According to DFT (r2SCAN), In2AlGaSe4 (space group No. 121) (at the lattice parameters of In2AlGaTe4) has a computed electronic band gap of 0.53 eV.